Computed values

GaYN2 (R-3m) was studied in WC, where its hole mass (harmonic mean over directions) equals 0.678 m_e.